First-principles data

clean copper (111) surface, reaction HCOOH → CHO2* + H* (by C-H scission), 0.88 nm² cell
functional: r2SCAN+rVV10
remark: this method missed its lab check on barriers
activation barrier from the adsorbed state: 1.09 eV
ETS relative to the separated reactants: 0.49 eV

4H-silicon carbide (P6_3mc), pair made of a fluorine interstitial and an oxygen interstitial, in its lowest form at each charge
functional: HSE06
remark: not checked against measurements
transition level ε(+/−) measured from the VBM: 1.10 eV
pressure derivative of the (+1/-1) level position above the valence-band maximum: 0 meV/GPa
∂(E_CBM − ε(+1/-1))/∂P: 3 meV/GPa

substrate-free GeO2 film (tetragonal rutile, P42/mnm) with (001) orientation and 3 layers of cations, bare, held to its symmetry
functional: one-shot HSE06 on r2SCAN+rVV10 orbitals and geometries
remark: not checked against measurements; keeps its phase only while its symmetry is held; the k-mesh can miss a band edge
χ (bulk CBM, two-surface average): 4.96 eV

amorphous SiO2 with 4.1 OH per nm², etch step (*O)3SiF + H(g) → (*O)2SiF• + *OH (H• breaking the Si-O back bond, from the O side), at a site where one Si atom starts bonded to F at 1.58, O at 1.60, O at 1.61, O at 1.63 Å, 1.45 nm² cell
functional: r2SCAN+rVV10
remark: one patch of a glass that a learned potential made; one site of one small amorphous model; the reference surface relaxed to a lower form; the surface is metastable, as it has a lower form
r(O-H) at the TS, bond formed: 1.21 Å
silicon-oxygen distance in the transition-state geometry, for the bond that breaks: 1.82 Å
lower-bound estimate of the imaginary harmonic frequency at the transition state: 1104 1/cm